B4 zinc monoxide, carbon substitutional on oxygen, +4 charge state, C relaxes to an interstitial-like position next to the vacated site by r2SCAN → displacement of C from the lattice site 1.92 Å